First-principles data

crystal; symmetry; theory; logarithmic volume derivative of the magnetic moment; bulk modulus [GPa]
Sc6FeIn2; No. 189; r²SCAN; 0.69; 68.0
SrCuRuO5; C2/c; r²SCAN; 0.83; 89.7
GdPtAl; No. 62; r²SCAN; 0.06; 117
Ca3Mn2V3O12; No. 230; r2SCAN+U; 0.00; 115
Gd5Bi3; P63/mcm; r2SCAN+rVV10; 0.08; 61.1
FeCo2Pd6; C2/m; r²SCAN; 0.08; 173
FeNiIr2; No. 119; r²SCAN; 0.96; 269
FeTa4Te4; Pbam; r2SCAN+rVV10; 0.34; 21.8
Sr2YCr3O8; No. 123; r2SCAN+U; 0.20; 147
VMnNiIr; No. 47; r²SCAN; 1.66; 193
Y5RhIn4; No. 123; r²SCAN; 0.93; 68.2
Ba4P; Fdd2; r2SCAN+rVV10; -0.54; 13.1
FeIr2; No. 164; r²SCAN; 1.16; 284
TiCoPdAl; F-43m; r²SCAN; 0.78; 168
Cu6MgO8; No. 225; r²SCAN; 0.49; 148
Sc6Ir5Au; No. 65; r²SCAN; 3.92; 166
NiO2F; P-1; r2SCAN+U+rVV10; 0.14; 26.1
ScHf2Co4Ge4; No. 71; r²SCAN; 4.06; 149
FeNi2Rh; No. 123; r²SCAN; 0.44; 217
YCo2CP; No. 63; r²SCAN; 8.83; 172
YVSn; No. 129; r²SCAN; 1.14; 73.9
Co3FeSe4; No. 8; r²SCAN; 0.47; 32.9
YSc2Mg5; No. 139; r²SCAN; 0.26; 46.1
La8Co4In; No. 12; r²SCAN; 5.18; 38.6
Cr5N6; P63/mcm; r²SCAN; 3.68; 252
Nb6FeCo; Pm-3; r²SCAN; 2.05; 179
V5Cr4Fe; P4/mmm; r²SCAN; 3.45; 134
AgPd3F9; No. 15; r²SCAN; 0.03; 21.9
Y2Co5B4; No. 69; r²SCAN; 8.72; 190
CuMn5Te8; No. 216; r2SCAN+rVV10; 0.52; 54.8
Ni2CoSi; P4/mmm; r²SCAN; 1.89; 231
Ti3MnNi2Ga3; P-62m; r²SCAN; 6.92; 150